1. MgYCoCu3 in R3m: DFT-LDA (remark: doubtful: it includes the strain energy of another functional's geometry) excess enthalpy over a mechanical mixture of F-43m MgYCu4 and F-43m MgYCo4 14.34 meV per atom
2. MgYCo2Cu2 in Imm2: r2SCAN meta-GGA (remark: doubtful: the cell and its end members may not have kept one structure) excess enthalpy over a mechanical mixture of F-43m MgYCu4 and F-43m MgYCo4 49.13 meV per atom